Q: What does r2SCAN+rVV10 give for PrB6(111) grown on trigonal La2O3(0001) (remark: this method failed a lab check: work of separation)?
A: The interface separation energy is 0.969 J m-2.

Task: estimate the r2SCAN+rVV10 result for TaSb2(001) grown on BaSnO3(110).
Answer: minimum distance across the interface d_min 1.84 angstrom and interface dipole potential -0.700 eV

Q: What does r2SCAN+rVV10 with HSE06 band edges give for Fm-3m K2Te(111) on P-3m1 Ba5Nb4O15(0001)?
A: The valence band offset of K2Te with respect to Ba5Nb4O15 is 2.74 eV and the conduction band offset of K2Te with respect to Ba5Nb4O15 is 1.43 eV.

Task: estimate the r2SCAN+rVV10 result for rhombohedral LaAlO3(01-12) grown on Bi2GeO5(100).
Answer: minimum distance across the interface d_min 2.12 angstrom

Task: estimate the r2SCAN+rVV10 result for PdCu3(100) grown on BeTe(100) (remark: this method failed a lab check: work of separation).
Answer: interface separation energy 1.81 J m-2

Task: estimate the DFT-r2SCAN result for the (211) surface of TiNi6Si [Fm-3m] (no spin).
Answer: surface energy per unit area 2.54 J m-2

Task: estimate the r2SCAN+rVV10 result for a PtS2/Mo0.75W0.25S2 van der Waals heterostructure.
Answer: binding energy E_b 16.1 meV/Å^2, interlayer distance d 3.39 angstrom and interface dipole energy 0.00538 eV

Task: estimate the r2SCAN+rVV10 with HSE06 band edges result for CuInS2(110) on top of K2Se(110).
Answer: valence band offset of CuInS2 with respect to K2Se 1.10 eV and conduction band offset of CuInS2 with respect to K2Se -0.676 eV

Task: estimate the DFT-r2SCAN result for ZnMnO2 [P3m1].
Answer: modulus of rigidity (G) 31 GPa and E 87 GPa

Task: estimate the r2SCAN+rVV10 result for SrGa2Te4(010) grown on BeS(111)B.
Answer: interface separation energy 0.709 J m-2, minimum distance across the interface d_min 2.41 angstrom and interface dipole potential -1.55 eV

Q: What does DFT-r2SCAN give for CdInSn2O6 [R3]?
A: The bulk modulus K is 147 GPa.

Task: estimate the DD-r2SCANH with spin-orbit coupling result for BiInHf2O8 (bismuth indium hafnium oxide) [P2].
Answer: theoretical band gap 3.56 eV

Q: What does a dielectric-dependent hybrid + spin-orbit coupling give for β-In0.5Ga1.5O3/β-Al0.5In0.25Ga1.25O3 on β-In0.25Ga1.75O3(−201)?
A: The conduction band offset of β-Al0.5In0.25Ga1.25O3 with respect to β-In0.5Ga1.5O3 is 0.393 eV, the theoretical bandgap of β-In0.5Ga1.5O3 is 4.54 eV and the theoretical bandgap of β-Al0.5In0.25Ga1.25O3 is 5.01 eV.

Q: What does r2SCAN+rVV10 with HSE06 band edges give for SrWO4(001) on top of SrTiO3(100)?
A: The valence band offset of SrWO4 with respect to SrTiO3 is -1.98 eV and the conduction band offset of SrWO4 with respect to SrTiO3 is 0.635 eV.

Q: What does HSE06 + spin-orbit coupling give for In0.625Al0.25Ga0.125As/InAs0.0625P0.9375, pseudomorphic on InP(001)?
A: The conduction band offset of InAs0.0625P0.9375 with respect to In0.625Al0.25Ga0.125As is 0.0866 eV, the valence band offset of In0.625Al0.25Ga0.125As with respect to InAs0.0625P0.9375 is 0.299 eV, the theoretical bandgap of In0.625Al0.25Ga0.125As is 0.924 eV and the theoretical bandgap of InAs0.0625P0.9375 is 1.31 eV.

Task: estimate the r2SCAN+rVV10 with HSE06 band edges result for Fm-3m MgSe(100) on C2221 Y3TaO7(010).
Answer: valence band offset of MgSe with respect to Y3TaO7 1.24 eV and conduction band offset of MgSe with respect to Y3TaO7 -1.29 eV

Task: estimate the r2SCAN+rVV10 result for the interface between Cu(111) and Si-terminated 312 MAX-structured Ti3SiC2(0001).
Answer: work of interfacial separation per unit area 3.37 J m-2, work of adhesion (limited to the metal's work of cohesion) 3.37 J m-2, contact angle 35.0 ° and equilibrium interfacial distance d_0 1.93 angstrom

Task: estimate the r2SCAN+rVV10 result for the interface between W(110) and wolframite-structured InTaO4(010).
Answer: equilibrium interfacial distance d_0 1.89 angstrom

Q: What does r2SCAN+rVV10 with HSE06 band edges give for MgF2(101) covered by Ru(0001) (remark: this method failed a lab check: a barrier's change between two metals on one substrate)?
A: The Schottky barrier height for electrons is 3.52 eV and the Schottky barrier height for holes is 6.11 eV.

Q: What does r2SCAN+rVV10 with HSE06 band edges give for the interface between Pt(001) and orthorhombic perovskite-structured CaZrO3(001)?
A: The Schottky barrier height for electrons is 2.62 eV.

Q: What does DFT-r2SCAN give for awaruite (Ni3Fe)?
A: The E_f is -0.13 eV/atom.

Task: estimate the r2SCAN+rVV10 result for SrCl2(111) grown on hexagonal MoS2(0001), fit 2.
Answer: interface separation energy 0.196 J m-2, minimum distance across the interface d_min 3.33 angstrom and interface dipole potential -0.00464 eV

Task: estimate the r2SCAN+rVV10 with HSE06 band edges result for P63mc AlN(10-10) on Pmc21 ScAlN2(100) [wurtzite (11-20)].
Answer: valence band offset of AlN with respect to ScAlN2 -2.15 eV and conduction band offset of AlN with respect to ScAlN2 -0.715 eV

Q: What does r2SCAN+rVV10 with HSE06 band edges give for Fm-3m BaTe(100) on Ia-3 Lu2O3(110)?
A: The valence band offset of BaTe with respect to Lu2O3 is 2.23 eV and the conduction band offset of BaTe with respect to Lu2O3 is -1.45 eV.